First-principles data

compound; system; functional; remark; result
amorphous oxide with a metal composition of In:Ga:Zn = 1:1:2; "Zn atom (neighbours O at 1.90, 1.99, 2.04 and 2.04 Å; nearest metal Ga at 2.62 Å; 2.44 Å from the defect) at interstitial H (charge +1; as a hydroxyl; nearest metals Zn at 2.4 Å, Zn at 2.6 Å, Zn at 2.8 Å, Ga at 2.9 Å and In at 3.0 Å)"; DFT-r2SCAN; "such values missed their lab check; a learned potential made the glass; includes a lasting rearrangement of the glass"; "quadrupole coupling C_Q of ⁶⁷Zn -20.7 MHz; field-gradient asymmetry η 0.75"
amorphous oxide with a metal composition of In:Ga:Zn = 2:1:3; Zn atom (bonded to 4 O at 1.90 to 2.03 Å), no defects, quench #5; HSE06 on r2SCAN geometries; "such values missed their lab check; a learned potential made the glass"; quadrupole coupling C_Q of ⁶⁷Zn 12.6 MHz
amorphous In-Ga-Zn oxide (In:Ga:Zn = 5:1:3); "Zn atom (bonded to 4 O; 3.77 Å from the defect) at interstitial H (charge -1; as H on metal; nearest metals In at 2.0 Å, In at 2.0 Å, Zn at 2.6 Å, Zn at 3.0 Å and Ga at 3.2 Å)"; DFT-r2SCAN; "such values missed their lab check; a learned potential made the glass; usually not the lowest form at this charge"; "quadrupole coupling C_Q of ⁶⁷Zn -14.7 MHz; field-gradient asymmetry η 0.75"
amorphous oxide with a metal composition of In:Ga:Zn = 3:1:2; "Zn atom (bonded to 4 O; to 5 O without the defect; 2.60 Å from the defect) at an O vacancy holding two H (charge 0; as two H on metals; the missing O was bonded to 4 In; nearest metals In at 2.1 Å, In at 2.2 Å, In at 2.5 Å, In at 2.5 Å and Ga at 3.6 Å)"; DFT-r2SCAN; "such values missed their lab check; a learned potential made the glass"; "quadrupole coupling C_Q of ⁶⁷Zn -24.9 MHz; field-gradient asymmetry η 0.56"
amorphous InGaZnO4 (a-InGaZnO4); "Zn atom (bonded to 5 O; 3.87 Å from the defect) at an O vacancy (charge +2; the missing O was bonded to 1 In, 1 Ga and 2 Zn; nearest metals Zn at 1.9 Å, Ga at 2.0 Å, Zn at 2.4 Å, In at 2.5 Å and Ga at 3.2 Å)"; DFT-r2SCAN; "such values missed their lab check; a learned potential made the glass"; "quadrupole coupling C_Q of ⁶⁷Zn 11.9 MHz; field-gradient asymmetry η 0.49"
amorphous gallium-zinc oxide (1:5 Ga:Zn); Zn atom (bonded to 4 O at 1.90 to 2.14 Å), no defects, quench #6; DFT-r2SCAN; "such values missed their lab check; a learned potential made the glass"; "quadrupole coupling C_Q of ⁶⁷Zn 24.9 MHz; field-gradient asymmetry η 0.11"
amorphous gallium-zinc oxide (5:1 Ga:Zn); "Zn atom (neighbours O at 1.91, 1.95, 1.99 and 2.03 Å; nearest metal Ga at 2.83 Å; 2.49 Å from the defect) at an O vacancy (charge +2; the missing O was bonded to 2 Ga and 1 Zn; nearest metals Ga at 2.0 Å, Ga at 2.1 Å, Zn at 2.5 Å, Ga at 3.6 Å and Zn at 3.7 Å)"; HSE06 on r2SCAN geometries; "such values missed their lab check; a learned potential made the glass"; "quadrupole coupling C_Q of ⁶⁷Zn 17.8 MHz; field-gradient asymmetry η 0.47"
amorphous gallium-zinc oxide (1:1 Ga:Zn); Zn atom (bonded to 5 O at 1.98 to 2.23 Å), no defects, quench #3; HSE06 on r2SCAN geometries; "such values missed their lab check; a learned potential made the glass; the sign means little, as η is near 1"; quadrupole coupling C_Q of ⁶⁷Zn -9.7 MHz
amorphous In-Zn oxide (In:Zn = 5:1); Zn atom (bonded to 4 O at 1.92 to 2.09 Å), defect-free, quenched sample 3; DFT-r2SCAN; "such values missed their lab check; a learned potential made the glass"; "quadrupole coupling C_Q of ⁶⁷Zn 23.1 MHz; field-gradient asymmetry η 0.52"
amorphous oxide with a metal composition of In:Ga:Zn = 1:3:6; "Zn atom (bonded to 4 O; 2.90 Å from the defect) at an O vacancy with one H 2.5 Å away (charge -1; as H on metal; the missing O was bonded to 1 Ga and 2 Zn; the metals nearest to the vacant site are Zn at 1.3 Å, Ga at 1.7 Å, Ga at 2.8 Å, Zn at 2.9 Å and Zn at 3.4 Å)"; LAK on r2SCAN geometries; "such values missed their lab check; a learned potential made the glass; metals trap two of the electrons, and in HSE06 such forms are almost never as stable as charge +1"; quadrupole coupling C_Q of ⁶⁷Zn -20.4 MHz
amorphous In-Zn oxide (In:Zn = 1:2); "Zn atom (bonded to 5 O; 3.99 Å from the defect) at an O vacancy (charge +2; the missing O was bonded to 3 Zn; nearest metals Zn at 2.1 Å, Zn at 2.2 Å, Zn at 2.8 Å, Zn at 2.8 Å and Zn at 3.2 Å)"; LAK on r2SCAN geometries; "such values missed their lab check; a learned potential made the glass"; quadrupole coupling C_Q of ⁶⁷Zn 12.8 MHz
amorphous In-Zn oxide (In:Zn = 1:1); "Zn atom (bonded to 4 O; 3.28 Å from the defect) at interstitial H (charge -1; as a hydroxyl; nearest metals Zn at 2.3 Å, Zn at 2.5 Å, In at 2.8 Å, Zn at 3.3 Å and In at 3.3 Å)"; HSE06 on r2SCAN geometries; "such values missed their lab check; a learned potential made the glass; it may ionize in a larger cell; metals trap two of the electrons, and in HSE06 such forms are almost never as stable as charge +1"; quadrupole coupling C_Q of ⁶⁷Zn 33.5 MHz
amorphous indium-zinc oxide (1:5 In:Zn); Zn atom (bonded to 4 O at 1.96 to 2.19 Å), no defects, quench #6; DFT-r2SCAN; "such values missed their lab check; a learned potential made the glass"; "quadrupole coupling C_Q of ⁶⁷Zn -14.6 MHz; field-gradient asymmetry η 0.75"
amorphous In-Ga-Zn oxide (In:Ga:Zn = 5:1:6); "Zn atom (bonded to 4 O; 3.41 Å from the defect) at an O vacancy (charge +2; the missing O was bonded to 1 In and 2 Zn; nearest metals In at 2.2 Å, Zn at 2.7 Å, Zn at 2.8 Å, Zn at 2.8 Å and Zn at 3.0 Å)"; DFT-r2SCAN; "such values missed their lab check; a learned potential made the glass; includes a lasting rearrangement of the glass"; "quadrupole coupling C_Q of ⁶⁷Zn 22.2 MHz; field-gradient asymmetry η 0.37"
amorphous oxide with a metal composition of In:Ga:Zn = 2:3:1; Zn atom (bonded to 3 O at 1.85 to 1.96 Å), no defects, quench #3; HSE06 on r2SCAN geometries; "such values missed their lab check; a learned potential made the glass"; quadrupole coupling C_Q of ⁶⁷Zn 48.9 MHz
amorphous In-Zn oxide (In:Zn = 1:3); "Zn atom (bonded to 4 O; 3.15 Å from the defect) at two interstitial H from a split H2 (charge 0; as one H on metal and a hydroxyl; the metals nearest to either H are Zn at 1.6 Å, Zn at 1.7 Å, Zn at 2.5 Å, Zn at 2.5 Å and In at 2.7 Å)"; DFT-r2SCAN; "such values missed their lab check; a learned potential made the glass; includes a lasting rearrangement of the glass"; "quadrupole coupling C_Q of ⁶⁷Zn -12.4 MHz; field-gradient asymmetry η 0.53"
amorphous gallium-zinc oxide (1:2 Ga:Zn); "Zn atom (bonded to 5 O; 3.38 Å from the defect) at an O vacancy (charge 0; the missing O was bonded to 1 Ga and 2 Zn; nearest metals Ga at 1.5 Å, Zn at 1.5 Å, Zn at 2.1 Å, Ga at 3.2 Å and Zn at 3.4 Å)"; LAK on r2SCAN geometries; "such values missed their lab check; a learned potential made the glass"; quadrupole coupling C_Q of ⁶⁷Zn -23.8 MHz
amorphous In-Ga-Zn oxide (In:Ga:Zn = 2:1:2); "Zn atom (bonded to 4 O; 2.83 Å from the defect) at an O vacancy holding one H (charge +1; as H on metal; the missing O was bonded to 2 In and 1 Zn; nearest metals In at 2.1 Å, Zn at 2.5 Å, Zn at 2.6 Å, In at 2.7 Å and Zn at 3.2 Å)"; LAK on r2SCAN geometries; "such values missed their lab check; a learned potential made the glass"; quadrupole coupling C_Q of ⁶⁷Zn -23.5 MHz
amorphous In-Ga-Zn oxide (In:Ga:Zn = 1:1:4); Zn atom (bonded to 4 O at 1.99 to 2.06 Å), defect-free, quenched sample 6; DFT-r2SCAN; "such values missed their lab check; a learned potential made the glass"; "quadrupole coupling C_Q of ⁶⁷Zn -14.9 MHz; field-gradient asymmetry η 0.43"
amorphous oxide with a metal composition of In:Ga:Zn = 1:3:2; Zn atom (bonded to 4 O at 1.88 to 2.04 Å), no defects, quench #8; DFT-r2SCAN; "such values missed their lab check; a learned potential made the glass"; "quadrupole coupling C_Q of ⁶⁷Zn -24.4 MHz; field-gradient asymmetry η 0.31"
amorphous indium-zinc oxide (2:1 In:Zn); "Zn atom (bonded to 4 O and 1 H; to 4 O without the defect; 1.84 Å from the defect) at an O vacancy holding one H (charge -1; as H on metal; the missing O was bonded to 3 In and 1 Zn; nearest metals In at 1.9 Å, In at 2.1 Å, In at 2.6 Å, Zn at 2.7 Å and In at 2.9 Å)"; LAK on r2SCAN geometries; "such values missed their lab check; a learned potential made the glass; it may ionize in a larger cell; metals trap two of the electrons, and in HSE06 such forms are almost never as stable as charge +1"; quadrupole coupling C_Q of ⁶⁷Zn 36.2 MHz
amorphous oxide with a metal composition of In:Ga:Zn = 1:4:1; "Zn atom (bonded to 4 O; 3.53 Å from the defect) at interstitial H (charge -1; as H on metal; nearest metals Ga at 1.7 Å, Zn at 1.8 Å, Ga at 2.8 Å, Ga at 3.0 Å and Ga at 3.1 Å)"; DFT-r2SCAN; "such values missed their lab check; a learned potential made the glass; usually not the lowest form at this charge"; "quadrupole coupling C_Q of ⁶⁷Zn -24.9 MHz; field-gradient asymmetry η 0.58"
amorphous gallium-zinc oxide (2:1 Ga:Zn); "Zn atom (bonded to 4 O; 3.51 Å from the defect) at an O vacancy (charge +2; the missing O was bonded to 2 Ga and 1 Zn; nearest metals Ga at 2.3 Å, Zn at 2.3 Å, Ga at 2.4 Å, Ga at 3.1 Å and Ga at 3.4 Å)"; HSE06 on r2SCAN geometries; "such values missed their lab check; a learned potential made the glass"; quadrupole coupling C_Q of ⁶⁷Zn 13.0 MHz
amorphous oxide with a metal composition of In:Ga:Zn = 1:2:1; "Zn atom (bonded to 5 O; 3.01 Å from the defect) at interstitial H (charge +1; as a hydroxyl; nearest metals Zn at 2.4 Å, Ga at 2.5 Å, In at 2.7 Å, Zn at 2.8 Å and Zn at 2.9 Å)"; LAK on r2SCAN geometries; "such values missed their lab check; a learned potential made the glass"; quadrupole coupling C_Q of ⁶⁷Zn 28.8 MHz